Simulation summary

formula & symmetry & case & method & remark & result \\
\hline
hydrogenated a-SiCN containing 39 atom % H (Si$_{36}$N$_{22}$C$_{28}$H$_{54}$ supercell) & - & reaction Si-N + HBr → Si-Br + H-N of one molecule with one Si-N bond, at one 1.77 Å bond picked for a low transition state, with the attacked Si bonded to 1 H, 1 N and 2 C, and the leaving N to 1 H and 2 Si at angles of 114° and 121° to the bond & r2SCAN+rVV10 & barely checked against measurements; the glass is a bond-switching model; probably about 0.2 eV too low, to judge by coupled cluster on molecules; the highest of 2 saddles & relative TS energy ΔE$_{TS}$ (w.r.t. the gas-phase reactant and guest-free glass) -0.12 eV; activation energy relative to the molecule's lowest-energy state next to the bond 0.31 eV \\
GaP & F$\bar{4}$3m & Sc substituting for Ga at the (111) coherent twin boundary, rotation twin, q = 0, ΔE = E(defect at twin) − E(defect in bulk) & r2SCAN (VASP) & not checked against measurements & relative defect energy ΔE at a hexagonal (h) site 1.2 Å from the fault mid-plane towards the anion-polar face -0.046 eV; E$_{seg}$ (cubic stacking, 2.0 Å from the fault midplane toward the cation face) -0.065 eV; segregation energy E$_{seg}$ (negative if favorable) in locally cubic stacking, 4.3 Å from the fault center on the anion-face side -0.002 eV; E$_{seg}$ (cubic stacking, 5.1 Å from the fault midplane toward the cation face) 0.003 eV; segregation energy E$_{seg}$ (negative if favorable) in locally cubic stacking, 7.5 Å from the fault center on the anion-face side 0.001 eV \\
third intermediate in the aqueous cleavage of the Si-N bond of Si(OH)3-NHSi(CH3)3 (a cluster model of SiCN) by F⁻ & - & 3 further explicit waters, etchant at 1 mol/L, associative path; at this point: adduct & B3LYP-D4/C-PCM & - & Si–N distance to the leaving group 2.026 angstrom; Si-F bond length (entering group) 1.750 angstrom; angle θ between the newly formed bond and the bond to the leaving group (LG) 172 ° \\
amorphous In-Ga oxide (In:Ga = 1:1) & - & In atom (bonded to 5 O; 3.37 Å from the defect) at interstitial H (charge -1; as a hydroxyl; nearest metals Ga at 2.3 Å, In at 2.5 Å, In at 2.8 Å, In at 3.1 Å and In at 3.4 Å) & LAK on r2SCAN geometries & such values missed their lab check, which had only other elements; a learned potential made the glass; metals trap two of the electrons, and in HSE06 such forms are almost never as stable as charge +1; includes a lasting rearrangement of the glass & ¹¹⁵In C_Q 210 MHz \\
IrCp(CO)2/NH$_{3}$ thermal ALD process for Ir on Ir(211) & - & doses: 10 Pa for 2 s then 100 Pa for 10 s, with 5 s purges & a mean-field microkinetic model on r2SCAN+rVV10//rev-vdW-DF2 (worse than guessing on published processes) & this model missed its lab check; every site acts as a step edge in the model; the precursor already loosens a ligand as it lands; the model has no sink for the precursor's carbon, so any that stays limits growth; no growth of Ir, with solid C favoured; that may be false, as this functional puts deposition too far uphill; a gap in growth may be false, as a full layer can jam in the model & net number of Ir atoms deposited per unit area per cycle at 300 °C 0.0062 atoms/nm² \\
amorphous Al$_{2}$O$_{3}$ surface bearing 7.2 OH groups per nm² & - & reaction O-H* + SiH4 → O-SiH3* + H2, simulation cell cross-section 1.11 nm² & ωB97M-V//r2SCAN+rVV10 & not checked against measurements; one patch of a glass that a learned potential made; other bonds change too; the slab has a lower form & reaction energy before product desorption, relative to the separated reactants -0.77 eV; E(separated products) − E(separated reactants) -0.62 eV; byproduct desorption energy, E$_{des}$ 0.16 eV \\
dissociation of adsorbed O$_{2}$ into 2 O adatoms on Rh(111) at a Cp coverage of 1.3 nm⁻² & - & cell cross-section 1.57 nm^2 & optB88-vdW//rev-vdW-DF2 & not checked against measurements & reaction energy with each species adsorbed separately -2.59 eV \\
oxygen vacancy in amorphous In–Zn–O (In:Zn = 1:3) & - & realization no. 5 of the 153-atom cell & DD-PBE0 & a learned potential made the glass; not checked against measurements & E$_{C}$ − ε(+2/0) with each charge state at its lowest-energy site 0.24 eV \\
amorphous 4:1:1 indium-gallium-zinc oxide & - & O atom (of those within 4 Å) whose 1s level changes most at an O vacancy (charge +2) & LAK with a full core hole on r2SCAN geometries & such values missed their lab check; a learned potential made the glass; some sites include a lasting rearrangement of the glass & 3-site mean of the normalised first moment M$_{1}$/M$_{0}$ of the O K-edge XAS for absorbers bonded to 2 In, 1 Ga and 1 Zn (528–548 eV integration window, 1 eV broadening, calibrated against the measured ZnO peak) 538.34 eV; O K-edge NEXAFS centroid position (528 to 548 eV, broadened by 1 eV, energy axis calibrated on the experimental ZnO peak, mean of the 3 absorbing sites with a first coordination shell of 3 In) 538.12 eV; mean shift of the O K-edge absorption onset relative to the same atom in the defect-free structure (16 sites) -0.32 eV; defect-induced shift of the O K-edge XAS onset for the same atom (lowest of 16 sites) -1.53 eV; maximum signed shift among 16 sites of the O K-edge NEXAFS onset from that of the same atom in the defect-free cell 0.39 eV; SD (1σ) of the shift in O K-edge XANES onset energy over 16 sites 0.43 eV \\
m-ZrO$_{2}$ & - & nearest-neighbor H$_{\mathrm{i}}$–H$_{\mathrm{i}}$ pair, charge -1, spin 1/2, about C1 symmetry, nucleus: Zr with 7 O at 2.11 to 2.29 Å and 1 H at 2.40 Å, with the most spin & DD-PBE0 on HSE06 geometries & hardly checked against measurements for such a metal; this charge is never the stable one; the orbital term is left out, and may be large; the isotropic part lacks core polarization & axial hyperfine parameter b of ⁹¹Zr (defined by A∥ = a + 2b) -10.5 MHz \\
Ir_6/ZrN(100) (clean surface) & - & lowest total energy among the structures sampled, no cluster-surface reaction & GGA-PBEsol & the same calculation in r2SCAN+rVV10 missed its lab check & energy per atom to break the cluster up completely into isolated adatoms on the surface 0.88 eV; binding energy of one atom to the rest of the adsorbed cluster, relative to an isolated adatom (positive if bound) 0.62 eV; excess energy per atom relative to the bulk metal 1.31 eV; binding energy per atom relative to free atoms (positive = bound) 7.06 eV; ΔE of fission into supported clusters of size 4 and 2 0.91 eV; ΔE of fission into supported clusters of size 3 and 3 1.55 eV \\
the aqueous half-reaction [VOCl(OH)(H2O)2] + H2O + H⁺ + e⁻ ⇌ [VCl(OH)2(H2O)3] & - & - & LC-ωPBE-D3(BJ)/SMD//B3LYP-D4 with no outer waters & the same calculation in ωB97M-V/SMD missed its lab check; the method's mean absolute error on like measurements is 0.44 V & standard reduction potential vs. SHE 0.44 V \\
otherwise hydrogen-terminated silicon (001)-(2×1) with one germanium atom just below the adsorption site & - & reaction Cl* + H* → HCl(g) (recombinative desorption) at the two atoms of one dimer (Si-Cl and Si-H), periodic surface cell, 2.36 nm² & r2SCAN+rVV10 & - & zero-point vibrational contribution to the energy of reaction to the separated products -0.08 eV \\
gaseous SiH(OEt)3 & - & name: triethoxysilane & ωB97X-D3(BJ) & - & ∠(O–Si–O)_max 113 ° \\
gas-phase DEA channel Re(OH)$_{4}$ + e⁻ → Re(OH)$_{3}$⁻ + OH & - & - & CCSD(T)//ωB97X-D3(BJ) & not checked against measurements & minimum energy thermochemically required for the reaction at 0 K 2.75 eV \\
wurtzite Al$_{0.67}$Sc$_{0.33}$N(0001) capacitor with short-circuited Pt(001) electrodes & - & 8 cation planes thick, ordered alloy with zigzag chains of the rarer cation, fcc Pt strained to fit the film, abrupt single-domain model, at the interface that the polarization points toward & r2SCAN+rVV10 & not checked against measurements; the electrode is strained by up to 5.8% & areal density of Sc(film)–Pt(electrode) contacts 15.7 per nm²; smallest interatomic separation between film-side Sc and electrode-side Pt 2.78 angstrom; mean interfacial bond length between film Sc and electrode Pt 3.05 angstrom \\
Ta3B2 & P4/mbm & averaged over orientations, single crystal with fully diffuse surfaces & PBEsol + a Boltzmann size-effect model & not checked against measurements; its bulk resistivity comes from a calculation that missed its lab check & 295 K resistivity of a square nanowire, 5 nm × 5 nm cross-section 38.9 uOhm cm; 295 K resistivity of a square nanowire, 10 nm × 10 nm cross-section 23.9 uOhm cm; 295 K resistivity of a square nanowire, 20 nm × 20 nm cross-section 16.2 uOhm cm; 295 K resistivity of a square nanowire, 50 nm × 50 nm cross-section 11.6 uOhm cm \\
O vacancy near the interface of Hf$_{0.5}$Zr$_{0.5}$O$_{2}$/SiO$_{2}$ on the (001) surface of Si & - & 4.6 Å into the amorphous Hf0.5Zr0.5O2 from interface 2, the first interface of SiO2 with Hf0.5Zr0.5O2, total charge +1, reaction: H in the O vacancy → the vacancy + H on a nearby anion & HSE06 + transition-state theory with a kT/h prefactor & one path at one site in one model; an end point may not be fully relaxed; more than one step, with one saddle converged; the end differs between HSE06 and r2SCAN; not checked against measurements & log10 k$_{r}$ (s⁻¹, ZPE-corrected, T = 125 °C) 7.2; log10 k$_{r}$ (s⁻¹, ZPE-corrected, T = 400 °C) 9.8 \\
the 180° domain wall on (21-30) in wurtzite AlN & - & an IDB* with a kink every 2½ cells, whose step moves those kinks, at +1% biaxial strain across the polar axis & HSE06 on r2SCAN+rVV10 geometries & not checked against measurements; small changes of the gap are unreliable & calculated E$_{g}$ (of a single domain, on the supercell's k-mesh) 5.41 eV; calculated E$_{g}$ (with the walls, on the supercell's k-mesh) 5.30 eV; VBM shift relative to a single domain 0.09 eV; E$_{c}$ − E$_{c}$(single domain) -0.02 eV \\
Mo((CH$_{3}$)$_{3}$CNH$_{2}$)(NH)* → Mo(NH)* + (CH$_{3}$)$_{3}$CNH$_{2}$* on the Mo/N-terminated β-Mo$_{2}$N(001) surface & - & - & RPBE//rev-vdW-DF2 & no saddle, and the path may rise further & E$_{a}$ along the proposed path (from the adsorbed reactant) 0.79 eV \\
interstitial H in amorphous InGaZnO4 of low density (5.24 g/cm³) & - & Fermi level at the conduction band minimum, against ½H2 & HISS & a learned potential made the glass; not checked against measurements; some of its traps are shallow in r2SCAN, and may ionise in a larger cell & site-to-site standard deviation of the formation energy in charge state -1 0.45 eV \\
gas-phase dissociative ionization e⁻ + LaMeCl2 → LaMeCl⁺ + Cl + 2 e⁻ & - & - & ωB97M-V//ωB97X-D3(BJ) & not checked against measurements & minimum energy thermochemically required for the reaction at 0 K 10.90 eV \\
amorphous TiO$_{2}$ surface bearing 4.1 OH groups per nm² & - & reaction Ru(tmm)(CO)3 → Ru(tmm)(CO)2* + CO (Ru(tmm)(CO)3 = tricarbonyl(trimethylenemethane)ruthenium) at a full inhibitor layer of butanethiol (bound by BuSH + OH* → C4H9S* + H2O; 2.7 per nm²), less one molecule per cell,, lateral cell area 1.46 nm², under 10 Pa of gas & transition-state theory on ωB97M-V//r2SCAN+rVV10 & not checked against measurements; from a constrained structure, not a true saddle; its electronic state is in doubt; one patch of a glass that a learned potential made; with estimated vibrations & log10 of net reaction events per site per second at 150 °C, disregarding competing reactions -16.5; log10 of net reaction events per site per second at 250 °C, disregarding competing reactions -13.5; log10 of net reaction events per site per second at 350 °C, disregarding competing reactions -11.5 \\
the reaction Al(CH3)2BrCl* + ScBr2* → Al(CH3)BrCl* + Sc(CH3)Br2* on Al/Sc-terminated Al3Sc(111) & - & - & RPBE//rev-vdW-DF2 & the saddle is only one stage's, and another may be higher; DFT didn't follow the whole path & barrier height from the separately adsorbed reactants 1.01 eV \\